Calculated properties

Ti5Ge3 on InGaP2(001) was studied in r²SCAN, where its interface energy equals -0.14 J/m². an Y$_5$Ge$_3$ contact on c-BN(110) was studied in r²SCAN, where its interface energy equals 2.41 J/m². Within r²SCAN, a NiSb$_2$ contact on H-terminated diamond(110) is found to have an interface energy of -0.24 J/m². Within r²SCAN, a TiPdGe contact on β-Ga$_2$O$_3$(100) is found to have an interface energy of -0.94 J/m². Within r²SCAN, an Y$_3$Si$_5$ contact on Si(001), with segregated Hf is found to have an interface energy of 0.72 J/m². Within r²SCAN, a ZrC contact on β-Ga$_2$O$_3$(010) is found to have an interface energy of -1.80 J/m². a Rh$_2$Si contact on Si(001), with segregated Pt was studied in r²SCAN, where its interface energy equals 0.16 J/m². NbIr3 on Ge(110) was studied in r²SCAN, where its interface energy equals 0.93 J/m².